Simulation summary

Calculations on Cu on Ti's site in anatase TiO2 (I41/amd) (charge -1, spin 1, about D2d symmetry, nucleus: Ti with 6 O at 1.87 to 1.98 Å, 3.74 Å from the atom with the most spin, mean of 4 alike) with hybrid DFT (HSE06) (remark: hardly checked against measurements for such a metal) yield a principal value of A(⁴⁷Ti) with the smallest magnitude of -1.20 MHz, a ⁴⁷Ti principal hyperfine coupling constant (intermediate in magnitude) of -1.50 MHz, a principal titanium-47 hyperfine parameter of greatest magnitude of -2.73 MHz and a core-polarization (CP) term of the ⁴⁷Ti contact hyperfine interaction of 0.42 MHz. With hybrid DFT (HSE06), we obtain for an aluminum-on-titanium substitution (Al_Ti) in antiferrodistortive strontium titanium oxide (charge 0, spin 1/2, about C1 symmetry, nucleus: Ti with 6 O at 1.82 to 2.16 Å, 2.16 Å from the atom with the most spin) (remark: this charge is never the stable one; some of the distortion may be the host's own) a principal value of A(⁴⁷Ti) with the smallest magnitude of 2.09 MHz, a ⁴⁷Ti principal hyperfine coupling constant (intermediate in magnitude) of 2.51 MHz, a principal titanium-47 hyperfine parameter of greatest magnitude of 2.69 MHz and a core-polarization (CP) term of the ⁴⁷Ti contact hyperfine interaction of -0.87 MHz.